Formula; Space group; Theory; Magnetic moment [μB/atom]
Sc3CoZn; Fmmm; r2SCAN; 0.00
FrNp2O6; P-1, no. 2; r2SCAN; 0.00
Ba2PuTiO6; Fm-3m, no. 225; r2SCAN+U; 0.40
RbSr2PuO5; Immm, no. 71; r2SCAN+U; 0.00
Rb3Li2F6; Fmmm; r2SCAN; 0.09
La8In2Al; C2/m, no. 12; r2SCAN; 0.04
CsCuCrF6; Imma, no. 74; r2SCAN+U; 0.00
K2IrS2; Immm, no. 71; r2SCAN; 0.00
NaTl2CuF8; P-1, no. 2; r2SCAN; 0.00
TaFe4Sn; F-43m, no. 216; r2SCAN; 1.49
K2PuSbS4; P2/m, no. 10; r2SCAN+rVV10; 0.00
La2Rh6P; Fm-3m; r2SCAN; 0.09
CeTe3; Cmcm, no. 63; r2SCAN+rVV10; 0.20
Ca2ThNpN4; P2/m, no. 10; r2SCAN; 0.00
Mg3Cr2O8; C2221, no. 20; r2SCAN+U; 0.15
VCr3Ir4; I4/mmm, no. 139; r2SCAN; 0.00
Cs2CaU2O7; I4/mmm, no. 139; r2SCAN+U; 0.00
Fe6Co; C2/m, no. 12; r2SCAN; 2.53
Sr2CaRhO6; P21/c, no. 14; r2SCAN; 0.00
Ti4Cr2Ge5; Ibam, no. 72; r2SCAN; 0.00
La5IrGe2; Pbam; r2SCAN; 0.10
NiSBr; Pmmn; r2SCAN+rVV10; 0.00
Ca12Ni6Ga; Im-3, no. 204; r2SCAN; 0.13
Sr5Cu2Ga; I4/mcm; r2SCAN; 0.01
Ba4Zn2Ga; R-3m, no. 166; r2SCAN; 0.09
PaPu2O8; P1, no. 1; r2SCAN; 0.45
Sc6CoCu; I4/mmm, no. 139; r2SCAN; 0.00
Sr3CaMn3TiO12; Pma2, no. 28; r2SCAN+U; 0.00
NbVF6; Fm-3m, no. 225; r2SCAN+U; 0.00
TlCeIn2I6; R3, no. 146; r2SCAN+U; 0.10
SrScOsO6; P312, no. 149; r2SCAN; 0.11
BaLaNiRuO6; I-4, no. 82; r2SCAN+U; 0.00